DFT-r2SCAN predicts that HgSbAs (112̄0) (P3m1) (film thickness 21.8 Å) has a mean nearest-neighbor separation of 2.807 Å, a vertical distance between the film's topmost and bottommost nuclei of 20.41 Å and a minimum atomic pair distance r_min of 2.593 Å. DFT-PBEsol predicts that NiAu (001) (P4/nmm) (film thickness 13.9 Å) has a mean nearest-neighbor separation of 2.507 Å, a vertical distance between the film's topmost and bottommost nuclei of 11.63 Å and a minimum atomic pair distance r_min of 2.380 Å. DFT-r2SCAN gives YAgAl₄Ge₂ (112̄0) (R3̄m) (film thickness 10.5 Å) a mean nearest-neighbor separation of 2.604 Å, a vertical distance between the film's topmost and bottommost nuclei of 8.684 Å and a minimum atomic pair distance r_min of 2.545 Å. DFT-r2SCAN gives BaCu₂Al (010) (Pmmn) (film thickness 13.9 Å) a mean nearest-neighbor separation of 2.622 Å, a vertical distance between the film's topmost and bottommost nuclei of 12.57 Å and a minimum atomic pair distance r_min of 2.418 Å. DFT-r2SCAN predicts that the (010) surface of HfZr3Nb (P-1) (7.0 Å film) has a mean nearest-neighbor separation of 2.819 Å, a vertical distance between the film's topmost and bottommost nuclei of 6.396 Å and a minimum atomic pair distance r_min of 2.717 Å. DFT-r2SCAN gives CeSn (101̄0) (P6₃/mmc) (film thickness 15.1 Å) a mean nearest-neighbor separation of 2.994 Å, a vertical distance between the film's topmost and bottommost nuclei of 12.34 Å and a minimum atomic pair distance r_min of 2.736 Å. DFT-HSE06 gives Cd₆SSe₄Te (100) (C2) (film thickness 6.5 Å) a mean nearest-neighbor separation of 2.588 Å, a vertical distance between the film's topmost and bottommost nuclei of 4.646 Å and a minimum atomic pair distance r_min of 2.520 Å. DFT-r2SCAN predicts that NiAl₂ (100) (I4/mmm) (film thickness 6.0 Å) has a mean nearest-neighbor separation of 2.383 Å, a vertical distance between the film's topmost and bottommost nuclei of 4.582 Å and a minimum atomic pair distance r_min of 2.320 Å. DFT-PBEsol gives a (101̄0) surface slab of Au₅Ag (~9 Å thick ({11-20} of the parent hexagonal lattice), outermost Au replaced by Ni) a mean nearest-neighbor separation of 2.479 Å, a distance between the outermost atomic planes of 6.215 Å and a minimum distance d_min from a substitution site to any atom in the rest of the slab of 2.455 Å. DFT-PBEsol predicts that the (001) surface of monoclinic ZrO2 (P21/c) (7.8 Å film) has a mean nearest-neighbor separation of 1.997 Å, a vertical distance between the film's topmost and bottommost nuclei of 7.200 Å and a minimum atomic pair distance r_min of 1.972 Å. DFT-r2SCAN gives BaNiGa₂ (112̄0) (R3̄m) (film thickness 4.1 Å) a mean nearest-neighbor separation of 2.649 Å, a vertical distance between the film's topmost and bottommost nuclei of 2.683 Å and a minimum atomic pair distance r_min of 2.384 Å. DFT-r2SCAN predicts that MgCuSb (101̄0) (P6₃mc) (film thickness 7.5 Å) has a mean nearest-neighbor separation of 2.575 Å, a vertical distance between the film's topmost and bottommost nuclei of 6.441 Å and a minimum atomic pair distance r_min of 2.468 Å. DFT-PBEsol gives K₂PuCl₆ (001) (C2/m) (film thickness 12.0 Å) a mean nearest-neighbor separation of 2.685 Å and a minimum atomic pair distance r_min of 2.545 Å. DFT-PBEsol predicts that the (112̄0) facet of PdS (palladium monosulfide) (P6₃/mmc) (film thickness 5.4 Å) has a mean nearest-neighbor separation of 2.395 Å, a vertical distance between the film's topmost and bottommost nuclei of 3.497 Å and a minimum atomic pair distance r_min of 2.394 Å. DFT-r2SCAN predicts that HfZr₂Ga₂ (100) (P4/mbm) (film thickness 7.2 Å) has a mean nearest-neighbor separation of 2.709 Å, a vertical distance between the film's topmost and bottommost nuclei of 5.910 Å and a minimum atomic pair distance r_min of 2.569 Å. DFT-r2SCAN gives CuInSn (112̄0) (R3̄m) (film thickness 8.9 Å) a mean nearest-neighbor separation of 2.680 Å, a vertical distance between the film's topmost and bottommost nuclei of 6.889 Å and a minimum atomic pair distance r_min of 2.607 Å.